DFT results

According to vdW-DF-C09, the (11-20) surface of B5SbAs4 in R3m (6.9 Å film) (remark: doubtful: it includes the strain energy of another functional's geometry) has a surface energy of 1.60 J/m2. At the PET-OMat-S (machine-learned potential) level, the Al4CoCu5 (0 1 0) surface in C2/m (film thickness 5.9 Å) shows a surface energy of 1.34 J/m2. At the DFT-LDA level, the AlAu2Pd2 (1 1 0) surface in I4/mmm (film thickness 8.2 Å) shows a surface energy of 1.76 J/m2. At the HSE06 hybrid DFT level, the (010) surface of SrTiO3 in P21/m (5.8 Å film) shows a surface energy of 0.83 J/m2. At the HSEsol level, the (11-20) surface of Mn4NiAuN2 in P-6m2 (4.2 Å film) (remark: doubtful: it includes the strain energy of another functional's geometry) shows a surface energy of 1.52 J/m2. According to LAK, the (11-20) surface of InAlPSb in P3m1 (8.5 Å film) (remark: doubtful: it includes the strain energy of another functional's geometry) has a surface energy of 0.57 J/m2. According to r²SCAN+SOC, the (010) surface of Mg2PtPd3 in Cmmm (6.1 Å film) has a surface energy of 1.46 J/m2. At the WC level, the BiK2Rb (11-20) surface in P-6m2 (film thickness 12.4 Å) (remark: doubtful: it includes the strain energy of another functional's geometry) shows a surface energy of 0.28 J/m2. According to MACE-MPA-0 (machine-learned potential), the Al2O7V2 (0 0 1) surface in C2/c (film thickness 14.5 Å) has a surface energy of 0.81 J/m2. According to GGA-PBEsol, the Al3As3Ga3PSb2 (0 1 0) surface in Cm (film thickness 6.1 Å) has a surface energy of 0.72 J/m2. At the vdW-DF3-opt1 level, the Cd4S3Te (0 1 0) surface in Cm (film thickness 8.5 Å) (remark: doubtful: it includes the strain energy of another functional's geometry) shows a surface energy of 0.37 J/m2. According to GGA-PBEsol, the (110) surface of Cs2TlMnCl6 in Fm-3m (11.2 Å film) has a surface energy of 0.17 J/m2. At the HSE06 hybrid DFT level, the anti-PbCl2-type cesium sulfide (1 1 0) surface (film thickness 13.5 Å) shows a surface energy of 0.17 J/m2. At the GGA-PBEsol level, the (100) surface of YZrAs in P4/nmm (10.2 Å film) shows a surface energy of 1.55 J/m2. At the HSE06 hybrid DFT level, the (100) surface of MgAg2SiTe4 in I-42m (15.7 Å film) shows a surface energy of 0.42 J/m2. According to PET-OMat-S (machine-learned potential), the (101) surface of La4Sc in I4/mmm (10.7 Å film) has a surface energy of 0.80 J/m2. According to GGA-PBEsol, the AlGa5Mn6 (0 1 0) surface in Cmmm (film thickness 17.1 Å) has a surface energy of 1.76 J/m2. At the HSE06 hybrid DFT level, the (110) surface of Hf2CrRh in P4/mmm (4.5 Å film) (remark: doubtful: it includes the strain energy of another functional's geometry) shows a surface energy of 1.64 J/m2. According to r²SCAN+rVV10, the As2CuMn2O8 (0 0 1) surface in P-1 (film thickness 12.3 Å) (remark: doubtful: it includes the strain energy of another functional's geometry) has a surface energy of 0.57 J/m2. According to r2SCAN meta-GGA, the (110) surface of MgRh2Al in P4/mmm (10.6 Å film) has a surface energy of 2.02 J/m2. At the SOGGA level, the BiCHf2 (11-20) surface in P6_3/mmc (film thickness 8.5 Å) (remark: doubtful: it includes the strain energy of another functional's geometry) shows a surface energy of 1.96 J/m2. According to GGA-PBEsol, the Fe10Si (1 0 0) surface in C2/m (film thickness 5.0 Å) has a surface energy of 3.24 J/m2. According to GGA-PBEsol, the (1 1 0) face of GaTaO4 (gallium tantalate) in C2/m (film thickness 3.6 Å) has a surface energy of 0.72 J/m2. At the GGA-PBEsol level, the Au2BiInSn (0 0 1) surface in C2/m (film thickness 8.1 Å) shows a surface energy of 0.45 J/m2. At the optB88-vdW level, the (010) surface of Sc2Pt2Ga3Al in Cm (8.4 Å film) (remark: doubtful: it includes the strain energy of another functional's geometry) shows a surface energy of 1.61 J/m2. According to DFT-LDA, the MgPbSe3Sn (11-20) surface in P3m1 (film thickness 6.2 Å) (remark: doubtful: it includes the strain energy of another functional's geometry) has a surface energy of 0.70 J/m2. According to HSE06 hybrid DFT, the KO2Y (11-20) surface in P6_3/mmc (film thickness 5.1 Å) has a surface energy of 1.18 J/m2. At the r2SCAN meta-GGA level, the B2IrLaRu (1 0 0) surface in I-4m2 (film thickness 7.8 Å) shows a surface energy of 2.17 J/m2. According to vdW-DF-cx, the Ca2LaY (1 1 0) surface in P4mm (film thickness 10.5 Å) (remark: doubtful: it includes the strain energy of another functional's geometry) has a surface energy of 0.92 J/m2. According to HSE06 hybrid DFT, the HfIn2Pd4Zr (11-20) surface in P-6m2 (film thickness 11.2 Å) (remark: doubtful: it includes the strain energy of another functional's geometry) has a surface energy of 1.53 J/m2. At the r2SCAN meta-GGA level, the BCo2Fe (0 1 0) surface in Pnma (film thickness 13.0 Å) shows a surface energy of 2.92 J/m2. According to HISS, the (100) surface of K2CuNbSe4 in Fddd (4.3 Å film) (remark: doubtful: it includes the strain energy of another functional's geometry) has a surface energy of 0.91 J/m2.